When the (110) surface plane of Ca5Zn4Ge (P4/mmm) (thickness t = 10.1 Å) is calculated with HSE06 (remark: doubtful: it includes the strain energy of another functional's geometry), the E_surf is 0.66 J m-2.